Computed values

At the r2SCAN level, HfMoS<sub>3</sub>Te in P3m1 (-0.8% biaxial strain in the (0001) plane) shows a DOS within ~0.2 eV of E<sub>F</sub> of 0.293 states/eV per atom. At the HSE06 level, ordered Na<sub>0.5</sub>Rb<sub>0.5</sub>Au in P4/mmm (remark: doubtful: it includes the strain energy of another functional's geometry) shows a formation energy per atom of -0.17 eV per atom. According to r2SCAN, Ta2MoCo in P4/mmm has a volume per atom of 15.4 Å^3/atom. According to PBEsol, SnHgS<sub>2</sub> in R3m (remark: doubtful) has an electron band mass of 0.16 m_0. At the r²SCAN+rVV10 level, TaWSe2Te2 in P3m1 (+1% biaxial strain in the (0001) plane) shows a DOS within ~0.2 eV of E<sub>F</sub> of 0.480 states/eV per atom, a ΔE vs. the undeformed cell of 2.749 meV/atom and an average in-plane normal stress (+ tensile, − compressive) of 1.802 GPa. At the PBEsol level, Ti<sub>2</sub>PtSi<sub>2</sub> in P4/mbm (remark: without LO-TO splitting) shows a top zone-centre optical mode of 491 cm⁻¹. According to SCAN, Ru<sub>3</sub>LiSi<sub>2</sub> in P4/mmm has a DOS within ~0.2 eV of E<sub>F</sub> of 0.659 states/eV per atom. At the r2SCAN level, YP5 in P21/m shows a calculated min. direct gap of 0.979 eV. According to HSE06, Sn3Si2 in I41/amd (remark: doubtful) has a calculated min. direct gap of 0.210 eV. At the r2SCAN level, Ba<sub>2</sub>SeS<sub>2</sub> in Cmc2<sub>1</sub> shows a total (electronic + ionic) dielectric constant of 17.8. According to PBEsol, Mo<sub>2</sub>IrRh in P4/mmm (+2.4% biaxial strain in the (001) plane, other dimensions held) has a DOS within ~0.2 eV of E<sub>F</sub> of 0.545 states/eV per atom, a mean Fermi speed of 6.596 10⁵ m/s, a ΔE vs. the undeformed cell of 35.07 meV/atom and an average in-plane normal stress (+ tensile, − compressive) of 15.49 GPa. At the r²SCAN+D4+SOC level, Ag<sub>3</sub>AsS<sub>4</sub> (silver tetrathioarsenate) in I-42m shows an electron band mass of 0.15 m_0. According to HSE06, ordered CdS<sub>0.75</sub>Se<sub>0.25</sub> in Pmm2 has a calculated min. direct gap of 1.851 eV. According to rev-vdW-DF2, AlAsSiSe in P3m1 has a compression modulus of 31 GPa. At the PBEsol level, TiV2RuN2 in Imm2 shows a compression modulus of 236 GPa. At the r²SCAN+D4 level, BaSrBiSbO<sub>6</sub> in Cm shows a hole effective mass m<sub>h</sub>* harmonically averaged over directions of 0.889 m_0 and a highest zone-center phonon frequency of the computed cell of 684.3 cm⁻¹. At the PET-MAD-S 1.6+D3(BJ) (machine-learned potential) level, CdHgZn<sub>2</sub>Se<sub>4</sub> in Cm (+2% uniaxial strain along [100]) (remark: without LO-TO splitting) shows a top zone-centre optical mode of 212 cm⁻¹. According to PBEsol, WAl in Fd-3m has a compression modulus of 213 GPa. According to DD-PBE0, tetragonal Sr₄SbPBr₂ in #119 (external pressure of 4 GPa) has a calculated min. direct gap of 1.635 eV. At the rVV10 level, NbS<sub>2</sub> (niobium(IV) sulfide) in P6<sub>3</sub>/mmc shows a volume per atom of 19.7 Å^3/atom. At the r2SCAN level, Cu<sub>2</sub>Al<sub>2</sub>Se<sub>3</sub>Te in C2 shows a formation energy per atom of -0.66 eV per atom. According to HSE06, La2ScSnN in P4/mmm (on the lattice of La2YSnN) has a DOS within ~0.2 eV of E<sub>F</sub> of 0.829 states/eV per atom. According to PET-OMat-S (machine-learned potential), HfRuGa<sub>5</sub> in P4/mmm has a lowest optical phonon frequency at Γ (imaginary shown as negative) of 86.77 cm⁻¹. At the r2SCAN level, NiAs-type chromium(II) telluride (remark: without LO-TO splitting) shows a top zone-centre optical mode of 204 cm⁻¹.